Simulation summary

At the r2SCAN level, the ScPtGa(010) surface (No. 62) (4.3 Å thick) shows a work function of 4.22 eV.
According to PBEsol, the HfSb$_{2}$(101) surface (No. 140) (4.5 Å thick) has a calculated band gap of 0.00 eV.
At the HSE06 level, the lacunar spinel V$_{4}$GaSe$_{8}$(001) surface (No. 216) (10.0 Å thick) (remark: doubtful: the cells may differ in a second way, such as a distortion that only some of them made, so their differences needn't come from the stated change) shows an electron affinity of 4.90 eV.
At the MS1 level, a sheet of WMoTe4 (Cmm2) (3 layers) shows an electron affinity of 3.80 eV.